Calculated properties

- niobium disilicide [P6222, no. 180], interstitial Zn (Zn_i) diffusion: r2SCAN meta-GGA magnetic moment of Zn at the transition state 0 μB, defect relaxation volume in the saddle-point configuration 18.0 Å^3, d_min(Zn-Si) at the TS 2.19 angstrom, d_min(Zn-Nb) at the TS 2.52 angstrom